When a Pca2_1 Hf0.5Zr0.5O2 (111) slab in vacuum (5 cation layers) (polar axis c, Hf and Zr in alternate planes, with 1 × (O²⁻ added on the positive face and O²⁻ taken off on the negative face) per 45 Å² cell) is calculated with r2SCAN+rVV10 (remark: not checked against measurements; it may have no barrier to the lower form; only metastable), the change from the bulk in the spacing between cation layers 1 and 2 (counted from the polarization's positive face) is 1.3 %, the change from the bulk in the spacing between cation layers 2 and 3 (counted from the polarization's positive face) is -0.8 %, the change from the bulk in the spacing between cation layers 3 and 4 (counted from the polarization's positive face) is 0.4 % and the change from the bulk in the spacing between cation layers 4 and 5 (counted from the polarization's positive face) is -0.3 %.
We ran ωB97X-D3(BJ) on gaseous MgCpH⁻ (doublet, anion of: (cyclopentadienyl)hydridomagnesium) (remark: more diffuse functions might bind the anion more; the ion is at best metastable) and found that its Hirshfeld charge on the Mg atom is -0.04 e, its Hirshfeld charge on the cyclopentadienyl ligand is -0.66 e, its Hirshfeld charge on the lone H on the central Mg is -0.30 e, its Hirshfeld spin population on the Mg atom is 0.67, its Hirshfeld spin population on the cyclopentadienyl ligand is 0.27 and its Hirshfeld spin population on the lone H on the central Mg is 0.06.
When a surface Ir atom (bonded to 9 Ir, and to I of the adsorbate; level with the adsorbate-free surface's top heavy atom; one of 6 alike) beside reacted SiH2I2 (split into SiH (on Ir), H (on Ir) and 2 × I (on Ir)) on bare Ir(111) surface (coverage 0.98 per nm²) is calculated with r2SCAN on r2SCAN+rVV10 geometries (remark: other products may be lower), the Bader charge of Ir (ground state) is -0.05 e, the Bader charge of Ir (with the core hole, counting its charge) is -0.20 e and the range of the initial-state Ir 4f7/2 shifts over the like atoms (highest less lowest) is 0.08 eV.
We ran r²SCAN on a Zn atom (neighbours O at 1.96, 1.96 and 2.15 Å; H at 1.73 Å; nearest metal Zn at 2.63 Å; 1.73 Å from the defect) at an O vacancy holding one H (charge +1; as H on metal; the missing O was bonded to 2 In and 1 Ga; nearest metals Ga at 1.9 Å, In at 2.4 Å, In at 2.9 Å, Zn at 3.3 Å and Zn at 4.0 Å) in InGaZnO4 in a low-density amorphous state at 4.75 g/cm³ (remark: such values missed their lab check; a learned potential made the glass) and found that its quadrupole coupling C_Q of ⁶⁷Zn is 20.5 MHz and its field-gradient asymmetry η is 0.76.
When a substitutional Zn impurity at the Y site (Zn_{Y}) in YAG (YAG) in Ia-3d is calculated with DD-RSH-CAM (remark: a lower state may be missing; a charge may not be stable; the host's gap may be too wide; this method missed its lab check), the transition level above valence band (+3/+2) is 1.22 eV, the transition level below conduction band (+3/+2) is 6.87 eV, the transition level above valence band (+2/+1) is 1.43 eV and the transition level below conduction band (+2/+1) is 6.66 eV.
We ran r²SCAN on an O atom (bonded to 2 In, 1 Ga and 1 Zn; 2.70 Å from the defect) at interstitial H (charge -1; as H on metal; nearest metals Ga at 1.7 Å, Zn at 1.7 Å, In at 3.0 Å, Ga at 3.0 Å and In at 3.2 Å) in amorphous oxide with a metal composition of In:Ga:Zn = 2:2:1 (remark: not checked against measurements; a learned potential made the glass; usually not the lowest form at this charge; includes a lasting rearrangement of the glass; without the cell's charged background, about 0.2 eV higher per unit of positive charge; with the core hole its sign may differ) and found that its initial-state O 1s binding-energy shift (relative to its element's mean in the defect-free film) is -0.37 eV and its initial-state O 1s binding-energy shift (relative to the same atom without the defect) is -0.07 eV.
We ran rev-vdW-DF2 on the reaction Ru(cyclo[C(CH2)CHCHCHCH])* → Ru* + cyclo[C(CH2)CHCHCHCH]* on Ru(0001) (remark: this method puts whole depositions too far uphill) and found that its reaction energy (each species adsorbed separately) is -0.51 eV.
We ran optB88-vdW//rev-vdW-DF2 on the reaction Mo(PhMe)2(g) + 14 O2(g) → Mo(s) + 14 CO2(g) + 8 H2(g) (remark: this method missed its lab check, putting depositions too far uphill) and found that its electronic reaction energy is -55.62 eV, its reaction free energy with each gas at 1 bar (200 °C) is -60.40 eV, its reaction free energy with each gas at 1 bar (300 °C) is -61.19 eV and its reaction free energy with each gas at 1 bar (400 °C) is -62.00 eV.
We ran transition-state theory on HSE06-D3(BJ)//r2SCAN+rVV10 on the reaction CH3(g) + H* → CH4(g) (abstraction by a radical) at a surface Si atom on H-covered Si(110) (1.25 nm² cell) (remark: r2SCAN+rVV10 missed its lab check on barriers) and found that its log10 of the rate of crossing the barrier in s⁻¹ (from the gas at 1 Torr, per free site, 400 °C) is 4.2, its log10 of the rate of crossing the barrier in s⁻¹ (from the gas at 1 Torr, per free site, 600 °C) is 4.3, its log10 of the rate of crossing the barrier in s⁻¹ (from the gas at 1 Torr, per free site, 800 °C) is 4.3 and its log10 of the rate of crossing the barrier in s⁻¹ (from the gas at 1 Torr, per free site, 1000 °C) is 4.4.
When a C atom (in C2H6Al; bonded to 3 H and Al) of reacted AlMe3 (split into C2H6Al (on Al and O) and CH3 (on Al)) on clean amorphous Al2O3 surface (coverage 0.90 per nm²) is calculated with PBEsol ΔSCF on r2SCAN+rVV10 geometries (remark: not checked against measurements; one small patch, and a learned potential made the glass; other products may be lower), the core-level C 1s binding-energy shift (relative to C bonded to 3 H and Al in gaseous AlMe3) is 0.29 eV.
We ran r2SCAN+rVV10 on HNEt2 adsorbed on α-quartz SiO2(0001) with 9.7 geminal silanols per nm² (coverage 0.70 per nm², intact) (remark: at best metastable, as a reacted form is lower in r2SCAN+rVV10) and found that its deformation energy of the surface is 0.58 eV, its deformation energy of the adsorbate is 0.06 eV, its interaction energy of the deformed adsorbate and surface is -1.47 eV and its nonlocal dispersion term of the adsorption energy is -0.31 eV.
We ran PBEsol on RP-structured Sr2TiO4 ((001) film clamped to the lattice of SrMoO3, space group Fmm2, the ideal Ruddlesden-Popper cell's axes a ≤ b) (remark: not checked against measurements; functionals disagree on how polar it is; its symmetry isn't settled) and found that its mean polar displacement of Ti along a is 0.047 Å, its mean polar displacement of Ti along b is 0.047 Å and its mean polar displacement of Ti along c is 0.000 Å.
When the Si(NH2)3-NH2 + H2SO4 reaction in water (Si–N bond breaking, silicon nitride cluster model) (3 further explicit waters, etchant at 1 mol/L, its parts already together, associative path) is calculated with ωB97M-V/SMD//B3LYP-D4 (remark: this method missed its lab check; ωB97M-V's Si-N barriers are far below those from measured etch rates), the gas-phase electronic part of the Gibbs energy barrier at 25 °C is 42.3 kJ/mol, the continuum solvation part of the Gibbs energy barrier at 25 °C is 22.0 kJ/mol, the zero-point part of the Gibbs energy barrier at 25 °C is -14.9 kJ/mol, the thermal enthalpy part of the Gibbs energy barrier at 25 °C is 3.4 kJ/mol and the entropic (-TΔS) part of the Gibbs energy barrier at 25 °C is -9.3 kJ/mol.
When the reaction SiCl2(g) + CH3* → CH2(SiHCl2)* (insertion in a surface bond) at a surface Si atom at a step's edge on otherwise hydrogen-terminated 4H-SiC(000-1) surface with steps one bilayer high (a neighbouring Si bears H, 2.62 nm² cell) is calculated with transition-state theory on RPBE//r2SCAN+rVV10 (remark: not checked against measurements), the log10 of the rate of crossing the barrier in s⁻¹ (from the gas at 1 Torr, per free site, 1100 °C) is -5.6, the log10 of the rate of crossing the barrier in s⁻¹ (from the gas at 1 Torr, per free site, 1350 °C) is -4.4 and the log10 of the rate of crossing the barrier in s⁻¹ (from the gas at 1 Torr, per free site, 1600 °C) is -3.5.
When a substitutional H impurity at the O site (H_{O}) in rhombohedral lithium niobate in R3c is calculated with r²SCAN, the distance from the H atom to its nearest neighbour, O (charge +3) is 0.99 Å, the displacement of the H atom from the lattice site (charge +3) is 2.95 Å, the distance from the H atom to its nearest neighbour, Nb (charge 0) is 1.98 Å and the displacement of the H atom from the lattice site (charge 0) is 0.08 Å.
When C on O's site in monoclinic HfO2 in P21/c (charge -2, on the O site with 4 Hf at 2.14 to 2.25 Å, atom: Hf with 6 O at 2.08 to 2.31 Å and 1 C at 2.10 Å, 2.1 Å from the defect) is calculated with r²SCAN, the Bader charge of Hf (ground state) is 2.49 e and the change in the Bader charge of Hf (from the perfect crystal) is -0.16 e.